First-principles data

the reaction CH3* + O* → CH2* + OH* on Ir(211); harmonic transition-state theory on r²SCAN+rVV10//rev-vdW-DF2 (remark: the same calculation in rev-vdW-DF2 missed its lab check on barriers); log10 of the forward rate constant in s⁻¹ (200 °C, per site at unit coverages): -2.3; log10 of the forward rate constant in s⁻¹ (300 °C, per site at unit coverages): 0.4; log10 of the forward rate constant in s⁻¹ (400 °C, per site at unit coverages): 2.4; log10 of the backward rate constant in s⁻¹ (300 °C, per site at unit coverages): -0.8
one K atom on free-standing monolayer h-BN with a four-atom hole (one N and its three neighbours), at the transition state for passing through; r²SCAN+rVV10; distance from the sheet's mid-plane: 0.03 Å; Bader charge of K: 0.85 e; Hirshfeld moment of K: 0.01 μB; net spin moment: 1 μB; shortest K-N distance: 2.54 Å; shortest K-B distance: 2.83 Å
cleavage by H3PO4 in water of the Si–N bond of a corner Si(NH2)-NH unit in the silicon nitride cage cluster Si4(NH)6 with its remaining corners capped by H, direct mechanism with no adduct intermediate, 3 additional explicit waters, etchant concentration 1 mol/L; ωB97M-V/C-PCM//B3LYP-D4 (remark: this method missed its lab check; the change with temperature is unreliable; ωB97M-V's Si-N barriers are far below those from measured etch rates); log10 of the Eyring rate per bond in s⁻¹ (80 °C, 1 mol/L of etchant): 8.3; log10 of the Eyring rate per bond in s⁻¹ (160 °C, 1 mol/L of etchant): 7.2
substrate-free HfO2 film with a thickness of 6 cation layers, cut parallel to the (001) plane of the polar Pca21 crystal, 2 HF added per 26 Å² cell on each of the two surfaces, polar c axis, (+) and (−) faces those of the as-cut slab; one-shot HSE06 on r²SCAN+rVV10 orbitals and geometries (remark: not checked against measurements; the film left that phase as it relaxed, and what it became depends on the search; sensitive to the arrangement of H; the k-mesh can miss a band edge); ionisation energy (polarization's positive face): 7.51 eV; ionisation energy (polarization's negative face): 7.16 eV; electron affinity (polarization's positive face): 1.57 eV; electron affinity (polarization's negative face): 1.22 eV; calculated band gap (counting any surface states): 5.94 eV
low-density amorphous InGaZnO4 (5.53 g/cm³), O atom (bonded to 1 In, 1 Ga and 2 Zn; 3.47 Å from the defect) at interstitial H (charge +1; as a hydroxyl; nearest metals Ga at 2.3 Å, Zn at 2.6 Å, Zn at 2.7 Å, Ga at 2.9 Å and In at 3.1 Å); HSE06 on r²SCAN geometries (remark: such values missed their lab check; a learned potential made the glass); quadrupole coupling C_Q of ¹⁷O: 3.62 MHz
F atom transfer from adsorbed AlCl3F to the Al-terminated Al3Ta(110) surface, leaving AlCl3*; RPBE//rev-vdW-DF2; activation barrier from the adsorbed reactant: 0.26 eV
gaseous Os(OH)3⁺, triplet, cation of: trihydroxoosmium; ωB97M-V//ωB97X-D3(BJ) (remark: the singlet is spin-contaminated, so the true gap is probably about twice this); electronic energy of the singlet relative to the triplet: 0.37 eV
Rh5/Ta(110), unreacted adsorbed state; r²SCAN+rVV10 (remark: this method missed its lab check); energy of the heaped or upright form less the flat-lying form: 3.53 eV
otherwise adsorbate-free Si0.5Ge0.5(001) 2×1 surface, epitaxially strained to Si (−2.0%), reaction PH* → P* + H* (decomposition of an adsorbed fragment; the group's H moves to a surface Ge atom that is bonded to its site) bridging neighbouring atoms of two dimers in one row (Si and Si), 2.36 nm² slab cell; transition-state theory on HSE06-D3(BJ)//r²SCAN+rVV10 (remark: r2SCAN+rVV10 missed its lab check on barriers; one random arrangement of the alloy; the reference surface relaxed to a lower form); log10 of the rate constant of crossing the barrier in s⁻¹ (400 °C): 3.2; log10 of the rate constant of crossing the barrier in s⁻¹ (600 °C): 5.4; log10 of the rate constant of crossing the barrier in s⁻¹ (800 °C): 6.8; log10 of the rate constant of crossing the barrier in s⁻¹ (1000 °C): 7.8
substitutional fluorine impurity (F_O) in amorphous Ga2O3, O site, originally CN = 3 with r(O–Ga) = 1.86, 1.86, 1.91 Å; HSE06 (relaxed in HSE06) (remark: a learned potential made the glass; not checked against measurements; one site in one model); reaction energy of filling the O vacancy (negative if favourable) (from ½F2, charge 0 when empty and +1 when filled, Fermi level at the conduction band minimum): -3.36 eV; reaction energy of filling the O vacancy (negative if favourable) (from ½F2, charge +2 when empty and +1 when filled, Fermi level at the conduction band minimum): -6.25 eV
amorphous phase of In-Ga-Zn-O with 1:1:2 cation stoichiometry, O atom (of a hydroxyl; neighbours Ga at 1.88 Å (which has 4 O), In at 2.15 Å (4 O); H at 0.966 Å; 0.97 Å from the defect) at interstitial H (charge -1; as a hydroxyl; nearest metals Ga at 2.4 Å, In at 2.6 Å, Zn at 2.9 Å, Ga at 3.1 Å and Ga at 3.3 Å); LAK on r²SCAN geometries (remark: such values missed their lab check; a learned potential made the glass; metals trap two of the electrons, and in HSE06 such forms are almost never as stable as charge +1; includes a lasting rearrangement of the glass); quadrupole coupling C_Q of ¹⁷O: -7.25 MHz; field-gradient asymmetry η: 0.66
fluorine-covered rutile TiO2(110) slab with 5.2 atop and 5.2 bridge-site F atoms per nm², etch step *TiF2 + *O + HF(g) + HF(g) → *TiF2-F + *O-H + HF(g) (HF splitting its H-F bond over TiF2 and O, with a second HF as the proton's relay), site with one Ti initially coordinated to four O (1.86, 1.90, 1.90, 2.02 Å) and two F (1.97, 1.97 Å), 1.15 nm² surface cell; ωB97M-V//r²SCAN+rVV10 (remark: not checked against measurements; other bonds change too; sensitive to the slab's thickness; the surface is metastable, as it has a lower form); reaction energy (from the separated reactants to the separated products, at the best site found): -1.05 eV